r2SCAN+rVV10 predicts that cubic YSb(100)/hexagonal CdS(11-20) has a minimum interfacial distance of 2.74 Å and a potential step due to the interface dipole of -0.717 eV.
DD-RSH-CAM predicts that KHf2(PO4)3 (R-3c, No. 167) (against: SiC) has a calculated Eg (DD-RSH-CAM) of 9.81 eV.